When oxidation of Si(SiH3)2F-H at its Si-H bond by H2O2 with F⁻ ions in aqueous solution (cluster model of Si) (stepwise oxidation mechanism, with 3 additional explicit waters, etchant as a preformed complex at 1 M) is calculated with ωB97M-V/C-PCM//B3LYP-D4 (remark: this method missed its lab check), the Gibbs energy of the reactant complex relative to the separated reactants (25 °C) is 15.9 kJ/mol, the Gibbs energy of the intermediate relative to the separated reactants (adduct, 25 °C) is 11.6 kJ/mol, the Gibbs energy of the second transition state relative to the separated reactants (H-O forms, Si-H breaks, O-O breaks and H transfer, 25 °C) is 75.8 kJ/mol and the Gibbs energy of the product complex relative to the separated reactants (25 °C) is -441.1 kJ/mol.

We ran rev-vdW-DF2 on the reaction Ir(MeCp)(cod)* + H* → Ir(cod)* + MeCpH* on Ir(100) (MeCpH: 1-methylcyclopentadiene, cod: 1,5-cyclooctadiene) (remark: this method missed its lab check; the path may rise further; only an estimate, as no saddle converged) and found that its activation barrier from the separately adsorbed reactants is 0.08 eV.

We ran PBEsol ΔSCF on r2SCAN+rVV10 geometries on a Cl atom (bonded to Al, and to Al of the surface) of intact adsorbed AlMe2Cl on F-covered AlN(0001) (3 F per 4 topmost Al) (1.00 nm⁻² coverage) (remark: not checked against measurements; the slab has an unscreened polarization field; at best metastable, as a reacted form is lower; a bond of the surface opens) and found that its core-level Cl 2p3/2 binding-energy shift (relative to Cl bonded to Al in gaseous AlMe2Cl) is 0.80 eV.

We ran DD-PBE0 on O-site F in amorphous Ga-Zn mixed oxide ([Ga]:[Zn] = 1:5) (mean across sites) (remark: a learned potential made the glass; not checked against measurements; some of its traps are shallow in r2SCAN, and may ionise in a larger cell) and found that its transition level below conduction band (+1/-1) is 0.01 eV.

We ran HSE06 on a H interstitial defect neighboring a vanadium atom occupying a Si lattice site in 4H-silicon carbide (4H polytype, charge +1, spin 1/2, on the quasi-cubic site of Si, about C1 symmetry, nucleus: C with 3 Si at 1.87 to 1.88 Å and 1 V at 1.92 Å, 1.92 Å from the atom with the most spin) and found that its principal ¹³C hyperfine value (smallest in size) is -9.96 MHz, its principal ¹³C hyperfine value (middle in size) is -16.0 MHz, its principal ¹³C hyperfine value (largest in size) is -17.5 MHz and its core-polarization part of the isotropic ¹³C hyperfine coupling is 2.29 MHz.

We ran r2SCAN+rVV10 on a restructured bare (001) surface of monoclinic HfO2 following uptake of 11.4 HBr per nm² (surface unit cell of 1.05 nm²) (remark: a rebuilt layer, which a real surface needn't reach) and found that its mean Bader charge after the modification (surface Hf bonded to 1 Br of the added atoms) is 2.71 e, its mean length of the intact back bonds to O before the modification (surface Hf bonded to 1 Br of the added atoms) is 2.101 Å and its mean length of the intact back bonds to O after the modification (surface Hf bonded to 1 Br of the added atoms) is 2.108 Å.

We ran HSE06 on r2SCAN geometries on an O atom (bonded to 2 Ga and 2 Zn; to 1 Ga and 2 Zn without the defect; 3.35 Å from the defect) at interstitial H (charge +1; as a hydroxyl; nearest metals Ga at 2.4 Å, Zn at 2.4 Å, Ga at 2.7 Å, Ga at 2.7 Å and Zn at 2.9 Å) in a-Ga-Zn-O (cation ratio Ga:Zn = 1:1) (remark: such values missed their lab check; a learned potential made the glass; includes a lasting rearrangement of the glass) and found that its quadrupole coupling C_Q of ¹⁷O is -3.51 MHz.

When an ordered alloy with Pb on 1 of 16 Cu sites in Cu [Fm-3m] (neutral Cu15Pb cell of symmetry Im-3m, in tension along [110], other stresses relaxed) is calculated with r2SCAN, the transverse strain (perpendicular to the load and to [001], at 1% tensile strain) is 0.1 %, the transverse strain (perpendicular to the load and to [001], at 2.5% tensile strain) is 0.4 %, the transverse strain (perpendicular to the load and to [001], at 5% tensile strain) is 0.9 %, the transverse strain (perpendicular to the load and to [001], at 6.2% tensile strain) is 1.2 %, the transverse strain (perpendicular to the load and to [001], at 6.8% tensile strain) is 1.4 % and the transverse strain (perpendicular to the load and to [001], at 7.5% tensile strain) is 1.6 %.

When the SiON wet-etch step in which H3PO4 cleaves the Si-O bond of the model cluster SiF3-OSi(NH2)3 in water (3 additional explicit H₂O, etchant at 1 mol L⁻¹, associative reaction path) is calculated with LC-ωPBE-D3(BJ)/SMD//B3LYP-D4 (remark: this method missed its lab check), the Gibbs energy of the reactant complex relative to the separated reactants (25 °C) is -6.4 kJ/mol, the Gibbs energy of the first intermediate relative to the separated reactants (adduct, 25 °C) is -33.4 kJ/mol, the Gibbs energy of the second transition state relative to the separated reactants (Si-O forms, 25 °C) is -9.6 kJ/mol, the Gibbs energy of the second intermediate relative to the separated reactants (adduct, 25 °C) is -37.4 kJ/mol, the Gibbs energy of the third transition state relative to the separated reactants (2 H transfers, 25 °C) is -33.2 kJ/mol and the Gibbs energy of the third intermediate relative to the separated reactants (adduct, 25 °C) is -41.2 kJ/mol.

When perovskite SrTiO3 with 6 Pb for Sr in 8 formula units (one quasi-random cell, stress-free, space group P4mm, pseudocubic axes a ≤ b ≤ c) is calculated with PBEsol on r2SCAN+rVV10 geometries (remark: this method missed its lab check), the optical permittivity along a is 7.09, the optical permittivity along b is 7.09 and the optical permittivity along c is 6.50.

When H2 on Cl-covered, Si-terminated TiSi2(111) (C54 phase, Cl coverage 10.3 nm⁻²) (1.36 nm² surface supercell) is calculated with r2SCAN+rVV10//rev-vdW-DF2 (remark: the same calculation in rev-vdW-DF2 missed its lab check on clean surfaces; the surface itself rearranges; the layer rearranges into a lower form than its reference; an adsorbed state may be short-lived; the layer has a lower arrangement that the search missed; may include a further rebuilding of the surface), the adsorption energy (negative if bound) is -0.08 eV and the change in adsorption energy from the clean surface (positive if weaker) is -0.03 eV.

When the N(As)–Ga(As) pair in zinc-blende gallium arsenide (charge -1, spin 1/2, about C1 symmetry, nucleus: Ga with 1 Ga at 2.45 Å and 3 As at 2.47 to 2.50 Å, 2.45 Å from the atom with the most spin) is calculated with DD-PBE0 on HSE06 geometries (remark: the isotropic part lacks core polarization), the isotropic ⁶⁹Ga hyperfine coupling a is 213 MHz and the axial ⁶⁹Ga hyperfine coupling b (A∥ = a + 2b) is 17.4 MHz.